DFT results

Q: What does DFT (PBEsol) give for Sc2Pt4AlSi [Amm2, orthorhombic]?
A: The lowest optical phonon at the zone centre (negative if imaginary) is 68.04 cm⁻¹.

Q: What does DFT (PBEsol) give for the (100) surface of YFeF6 [C2/m] (5.2 Å film)?
A: The net moment is 0.6 μB/atom.